DFT results

Formula & Case & Functional & Remark & Forward activation barrier from the adsorbed reactant [eV] \\
\hline
the reaction CH3C* → CH3* + C* on Mo(321) & - & r2SCAN+rVV10//rev-vdW-DF2 & the same calculation in rev-vdW-DF2 missed its lab check & 1.18 \\
reaction Ir(acac)(CO)* → Ir(acac)* + CO* on Ir(111) & acac: acetylacetonate & rev-vdW-DF2 & this method missed its lab check & 0.33 \\